At the r²SCAN level, an O atom (neighbours Ga at 1.84 Å (which has 4 O), In at 2.17 Å (6 O), In at 2.22 Å (6 O), In at 2.59 Å (6 O); 3.96 Å from the defect) at an O vacancy holding one H (charge +1; as H on metal; the missing O was bonded to 2 Ga and 1 Zn; nearest metals Zn at 2.2 Å, Ga at 2.2 Å, Ga at 2.4 Å, Zn at 2.8 Å and Ga at 3.2 Å) in amorphous InGaZnO4 (remark: not checked against measurements; a learned potential made the glass; without the cell's charged background, about 0.2 eV higher per unit of positive charge; with the core hole its sign may differ) shows an initial-state O 1s core-level binding energy shift relative to the O average in the defect-free film of -0.03 eV and an O 1s binding energy shift without final-state effects, relative to the same atom in the absence of the defect of 0.44 eV.